Formula  Space group  Functional  Remark  Result
Al₃GaN₂P₂  P3m1  vdW-DF2  -  C44 52.39 GPa; Poisson's ratio (Voigt–Reuss–Hill average) 0.247; hardness (Vickers, empirical estimate) 8.794 GPa; longitudinal acoustic velocity (polycrystalline average) 7.552 km/s; v_t (polycrystal) 4.376 km/s; θ_D from the mean sound velocity 568.8 K
intermetallic ZnLaYAl  F4̄3m  HISS  -  C44 59.03 GPa; Poisson's ratio (Voigt–Reuss–Hill average) 0.211; longitudinal acoustic velocity (polycrystalline average) 4.670 km/s; v_t (polycrystal) 2.826 km/s; θ_D from the mean sound velocity 315.9 K
intermetallic Mg₂Ga₃  R3̄m  PET-OMat-S (machine-learned potential)  -  C44 17.64 GPa; Poisson's ratio (Voigt–Reuss–Hill average) 0.371; longitudinal acoustic velocity (polycrystalline average) 3.519 km/s; v_t (polycrystal) 1.593 km/s; θ_D from the mean sound velocity 198.0 K
intermetallic Sc₂RuAg₂  I4/mmm  PET-OMat-S (machine-learned potential)  -  C44 49.22 GPa; Poisson's ratio (Voigt–Reuss–Hill average) 0.310; longitudinal acoustic velocity (polycrystalline average) 4.630 km/s; v_t (polycrystal) 2.431 km/s; θ_D from the mean sound velocity 308.3 K
In4NP2As  P-4m2  PBEsol  -  C44 39.57 GPa; Poisson's ratio (Voigt–Reuss–Hill average) 0.317; hardness (Vickers, empirical estimate) 4.668 GPa; longitudinal acoustic velocity (polycrystalline average) 4.591 km/s; v_t (polycrystal) 2.376 km/s; θ_D from the mean sound velocity 277.9 K
Cd₅Se₂Te₄Zn  P3m1  PET-OMAD-S (machine-learned potential)  -  C44 12.48 GPa; Poisson's ratio (Voigt–Reuss–Hill average) 0.352; longitudinal acoustic velocity (polycrystalline average) 3.323 km/s; v_t (polycrystal) 1.589 km/s; θ_D from the mean sound velocity 169.1 K
intermetallic BaAgAl  P4/nmm  PET-OMat-S (machine-learned potential)  -  C44 8.77 GPa; Poisson's ratio (Voigt–Reuss–Hill average) 0.344; longitudinal acoustic velocity (polycrystalline average) 2.837 km/s; v_t (polycrystal) 1.385 km/s; θ_D from the mean sound velocity 149.1 K
intermetallic HfAg₂  P6/mmm  PET-MAD-S 1.6 (machine-learned potential)  -  C44 23.94 GPa; Poisson's ratio (Voigt–Reuss–Hill average) 0.366; longitudinal acoustic velocity (polycrystalline average) 3.836 km/s; v_t (polycrystal) 1.766 km/s; θ_D from the mean sound velocity 223.9 K
intermetallic LiZnPtSn  F4̄3m  PBEsol  -  C44 60.26 GPa; Poisson's ratio (Voigt–Reuss–Hill average) 0.377
SnGeSb2Se5  R3m  rVV10  -  C44 8.82 GPa; Poisson's ratio (Voigt–Reuss–Hill average) 0.336
CaGeLa₂N  P4/mmm  PET-MAD-S 1.6 (machine-learned potential)  -  C44 47.10 GPa; Poisson's ratio (Voigt–Reuss–Hill average) 0.256; longitudinal acoustic velocity (polycrystalline average) 4.865 km/s; v_t (polycrystal) 2.787 km/s; θ_D from the mean sound velocity 319.2 K
SnPbSi₂ (tin lead silicide)  R3m  PET-OMat-S (machine-learned potential)  -  C44 11.72 GPa; highest Γ-point phonon frequency of the simulation cell 416.5 cm^-1; Poisson's ratio (Voigt–Reuss–Hill average) 0.364; longitudinal acoustic velocity (polycrystalline average) 3.324 km/s; v_t (polycrystal) 1.539 km/s; θ_D from the mean sound velocity 167.8 K
YScSe₂ (yttrium scandium selenide)  R3m  PET-MAD-S 1.6 (machine-learned potential)  -  C44 66.64 GPa; Poisson's ratio (Voigt–Reuss–Hill average) 0.246; longitudinal acoustic velocity (polycrystalline average) 5.234 km/s; v_t (polycrystal) 3.038 km/s; θ_D from the mean sound velocity 357.2 K
As₃In₇NP₃  R3m  PBEsol  -  C44 25.05 GPa; Poisson's ratio (Voigt–Reuss–Hill average) 0.315; hardness (Vickers, empirical estimate) 4.108 GPa; longitudinal acoustic velocity (polycrystalline average) 4.332 km/s; v_t (polycrystal) 2.250 km/s; θ_D from the mean sound velocity 256.2 K
SnHgS2  P-3m1  PET-OMAD-S (machine-learned potential)  -  C44 3.69 GPa; Poisson's ratio (Voigt–Reuss–Hill average) 0.288; longitudinal acoustic velocity (polycrystalline average) 2.583 km/s; v_t (polycrystal) 1.410 km/s; θ_D from the mean sound velocity 159.9 K
Li₃ScAs₂ (lithium scandium arsenide)  P3̄m1  r2SCAN  -  C44 52.11 GPa; Poisson's ratio (Voigt–Reuss–Hill average) 0.174; longitudinal acoustic velocity (polycrystalline average) 5.867 km/s; v_t (polycrystal) 3.684 km/s; θ_D from the mean sound velocity 479.7 K
Sc₂In₂YN₅ (scandium indium yttrium nitride)  R3m  PET-OMAD-S+D3(BJ) (machine-learned potential)  -  C44 96.54 GPa; Poisson's ratio (Voigt–Reuss–Hill average) 0.251; longitudinal acoustic velocity (polycrystalline average) 7.126 km/s; v_t (polycrystal) 4.109 km/s; θ_D from the mean sound velocity 593.0 K
CsIBr2  P63/mmc  BEEF-vdW  doubtful: it relaxed to a cell whose proportions differ from the given one's by over 8%  C44 -0.89 GPa
Au₃TaTe₄ (gold tantalum telluride)  P4̄3m  r2SCAN  -  C44 16.41 GPa; Poisson's ratio (Voigt–Reuss–Hill average) 0.262; longitudinal acoustic velocity (polycrystalline average) 2.465 km/s; v_t (polycrystal) 1.400 km/s; θ_D from the mean sound velocity 147.5 K
BeMg4Se5  I-4  MACE-MPA-0 (machine-learned potential)  -  C44 29.99 GPa; Poisson's ratio (Voigt–Reuss–Hill average) 0.311; longitudinal acoustic velocity (polycrystalline average) 4.984 km/s; v_t (polycrystal) 2.609 km/s; θ_D from the mean sound velocity 297.3 K
intermetallic ZrTi₂Pd  P4/mmm  EAM (force field)  doubtful: it relaxed to a cell whose proportions differ from the given one's by over 8%  C44 68.94 GPa; Poisson's ratio (Voigt–Reuss–Hill average) 0.403; longitudinal acoustic velocity (polycrystalline average) 5.045 km/s; v_t (polycrystal) 2.038 km/s; θ_D from the mean sound velocity 259.8 K
CsYW2O8  P-3m1  PET-MAD-S 1.6 (machine-learned potential)  -  C44 13.46 GPa; Poisson's ratio (Voigt–Reuss–Hill average) 0.270; longitudinal acoustic velocity (polycrystalline average) 3.109 km/s; v_t (polycrystal) 1.745 km/s; θ_D from the mean sound velocity 208.2 K
intermetallic Pd₂Zn₃  P3̄m1  PET-OMat-S (machine-learned potential)  -  C44 16.16 GPa; Poisson's ratio (Voigt–Reuss–Hill average) 0.376; longitudinal acoustic velocity (polycrystalline average) 4.120 km/s; v_t (polycrystal) 1.839 km/s; θ_D from the mean sound velocity 242.5 K
MgYAlSi₂ (magnesium yttrium aluminum silicide)  P3m1  PET-OMat-S (machine-learned potential)  -  C44 49.99 GPa; Poisson's ratio (Voigt–Reuss–Hill average) 0.223; longitudinal acoustic velocity (polycrystalline average) 6.308 km/s; v_t (polycrystal) 3.768 km/s; θ_D from the mean sound velocity 447.2 K